## GaAs(001) with a WN overlayer
r²SCAN with HSE06 band edges results
remark: this method failed its lab check
electron barrier: 0.38 eV
hole barrier: 0.85 eV
measured: WN on GaAs: Schottky barrier for electrons = 0.84 eV (n-type)

## YAg(100) (Pm-3m)/HfZrO4(001) (P-1) [baddeleyite (001)]
r²SCAN+rVV10 with HSE06 band edges results
remark: this method failed a lab check: a barrier's change between two metals on one substrate
electron barrier: 0.74 eV
hole barrier: 4.63 eV

## CoSi(110) (P213)/AgGaS2(101) (I-42d)
r²SCAN+rVV10 with HSE06 band edges results
remark: this method failed a lab check: a barrier's change between two metals on one substrate
electron barrier: 0.72 eV
hole barrier: 1.55 eV

## BaMoO3(100) (Pm-3m)/Ba2HfS4(001) (I4/mmm)
r²SCAN+rVV10 with HSE06 band edges results
remark: this method failed a lab check: a barrier's change between two metals on one substrate
electron barrier: -0.13 eV
hole barrier: 1.75 eV

## Sb(0001) deposited on Nb2O5(111)
r²SCAN+rVV10 with HSE06 band edges results
electron barrier: 0.79 eV

## H-terminated diamond(110) with a Cr3Ge overlayer
r²SCAN with HSE06 band edges results
remark: this method failed its lab check
electron barrier: 4.95 eV
hole barrier: 0.34 eV

## R-3c Ti2O3(0001) on Fm-3m SrO(100)
r²SCAN+rVV10 with HSE06 band edges results
remark: this method failed a lab check: a barrier's change between two metals on one substrate
electron barrier: 1.72 eV
hole barrier: 3.05 eV

## ML SnS2 supported on PdTe2
r²SCAN+rVV10 with HSE06 band edges results
remark: this method failed a lab check: a barrier's change between two contacts, against spectra
electron barrier: 0.269 eV
hole barrier: 2.194 eV

## Ta2C(0001) (P-3m1)/InSe(0001) (P63/mmc)
r²SCAN+rVV10 with HSE06 band edges results
remark: this method failed a lab check: a barrier's change between two metals on one substrate
electron barrier: 0.55 eV
hole barrier: 0.57 eV

## CuAl2(101) (I4/mcm)/La2O3(110) (Ia-3)
r²SCAN+rVV10 with HSE06 band edges results
remark: this method failed a lab check: a barrier's change between two metals on one substrate
electron barrier: 0.78 eV
hole barrier: 4.13 eV

## Fe3Si on Si(111), with segregated Ti
r²SCAN with HSE06 band edges results
remark: this method failed its lab check
electron barrier: 0.48 eV
hole barrier: 0.64 eV

## Li(110) deposited on La2SiO5(−101)
r²SCAN+rVV10 with HSE06 band edges results
electron barrier: 1.50 eV

## MgPd on β-Ga2O3(001)
r²SCAN with HSE06 band edges results
remark: this method failed its lab check
electron barrier: 0.07 eV
hole barrier: 4.11 eV

## P63/mmc Sr(0001) on Pm-3m LaAlO3(110)
r²SCAN+rVV10 with HSE06 band edges results
remark: this method failed a lab check: a barrier's change between two metals on one substrate
electron barrier: 0.48 eV
hole barrier: 4.39 eV

## H interstitial at the interface between TiC(111) and 4H-SiC(0001), 3.05×10¹⁴ cm⁻²
DFT-r2SCAN results
remark: a nearly equal site gives another shift; the cell has a built-in field; a lone dopant may differ; an idealized interface; this method failed its lab check on Si and Ge
electron barrier: 1.01 eV
hole barrier: 1.59 eV

## Si(110) with a ScAs overlayer
r²SCAN with HSE06 band edges results
remark: this method failed its lab check
electron barrier: 0.48 eV
hole barrier: 0.64 eV

## Zn(0001) on TiO2-ended BaTiO3(001) (cubic perovskite structure)
r²SCAN+rVV10 with HSE06 band edges results
electron barrier: 0.02 eV

## YGa2(0001) (P6/mmm)/BaTiF6(11-20) (R-3m)
r²SCAN+rVV10 with HSE06 band edges results
remark: this method failed a lab check: a barrier's change between two metals on one substrate
electron barrier: 0.44 eV
hole barrier: 6.20 eV

## ScSe(100) (Fm-3m)/CdSe(10-10) (P63mc)
r²SCAN+rVV10 with HSE06 band edges results
remark: this method failed a lab check: a barrier's change between two metals on one substrate
electron barrier: -0.33 eV
hole barrier: 1.79 eV

## c-BN(110) with an IrSi overlayer
r²SCAN with HSE06 band edges results
remark: this method failed its lab check
electron barrier: 3.36 eV
hole barrier: 2.42 eV

## VRh3(111) (Pm-3m)/WS2(0001) (P63/mmc)
r²SCAN+rVV10 with HSE06 band edges results
remark: this method failed a lab check: a barrier's change between two metals on one substrate
electron barrier: 0.56 eV
hole barrier: 0.94 eV

## Si(001) with a SrSi overlayer, with W segregated at the interface
r²SCAN with HSE06 band edges results
remark: this method failed its lab check
electron barrier: 0.47 eV
hole barrier: 0.65 eV

## P6/mmm TaB2(10-11) on R-3m CuAlO2(01-12)
r²SCAN+rVV10 with HSE06 band edges results
remark: this method failed a lab check: a barrier's change between two metals on one substrate
electron barrier: 1.43 eV
hole barrier: 2.07 eV

## Cu3Al(100) (Pmmn)/Si2N2O(010) (Cmc21)
r²SCAN+rVV10 with HSE06 band edges results
remark: this method failed a lab check: a barrier's change between two metals on one substrate
electron barrier: 4.45 eV
hole barrier: 2.20 eV

## Tb(10-11) (P63/mmc)/Ca3SiO(001) (Pnma)
r²SCAN+rVV10 with HSE06 band edges results
remark: this method failed a lab check: a barrier's change between two metals on one substrate; 4f levels left out
electron barrier: 0.50 eV
hole barrier: 0.05 eV

## Fm-3m Al(100) on Pnma YF3(010)
r²SCAN+rVV10 with HSE06 band edges results
remark: this method failed a lab check: a barrier's change between two metals on one substrate
electron barrier: 3.09 eV
hole barrier: 7.22 eV

## Zr(0001) (P63/mmc)/BN(0001) (P63/mmc)
r²SCAN+rVV10 with HSE06 band edges results
remark: this method failed a lab check: a barrier's change between two metals on one substrate
electron barrier: 1.96 eV
hole barrier: 3.56 eV

## Au(111) deposited on quartz-structured SiO2(0001)
r²SCAN+rVV10 with HSE06 band edges results
electron barrier: 3.08 eV
measured: Au on SiO2 (amorphous): Schottky barrier for electrons = 4.26 eV (film, SiO2 electron affinity taken as 0.9 eV, C-V)

## Cl as an interstitial at the interface of NiGe(001) on Ge(001), 1.03×10¹⁴ per cm²
DFT-r2SCAN results
remark: another sort of site lies lower; the Fermi level reaches a band edge; an idealized interface; this method failed its lab check
electron barrier: 0.39 eV
hole barrier: -0.04 eV

## ML TiS3 supported on Cr(100)
r²SCAN+rVV10 with HSE06 band edges results
remark: the sheet didn't stay whole; this method failed a lab check: a barrier's change between two contacts, against spectra
electron barrier: 0.01 eV
hole barrier: 1.105 eV

## Pd4S(001) (P-421c)/CaS(100) (Fm-3m)
r²SCAN+rVV10 with HSE06 band edges results
remark: this method failed a lab check: a barrier's change between two metals on one substrate
electron barrier: 1.52 eV
hole barrier: 1.88 eV

## SiGe(001) with a TaSn2 overlayer
r²SCAN with HSE06 band edges results
remark: this method failed its lab check
electron barrier: 0.73 eV
hole barrier: 0.31 eV